Within r2SCAN, cubic NaTaO3 (space group Pm-3m) is found to have a compression modulus of 213 GPa.
the titanium ruthenium sulfide Ti2RuS4 (space group C2/m) was studied in r2SCAN, where its 3d-projected local density of states at the Fermi level per eV per titanium atom equals 1.12, its 4d-projected local density of states at the Fermi level per eV per ruthenium atom equals 0.79 and its 3p-projected local density of states at the Fermi level per eV per sulfur atom equals 0.13.